First-principles data

Q: What does r2SCAN meta-GGA give for a random mixed crystal of Ca0.125Sr0.875SnO3 (Pnma)?
A: The mixing energy is 4.7 meV/atom, the interaction parameter is 0.216 eV per shared site, the density is 6.27 g/cm³ and the volume above Vegard's law is 0.1 %.

Q: What does r²SCAN+U give for a random mixed crystal of Ni1.5Mn1.5V2O8 (Cmce)?
A: The mixing energy is 4.4 meV/atom, the interaction parameter is 0.076 eV per shared site, the density is 4.54 g/cm³ and the volume above Vegard's law is -0.2 %.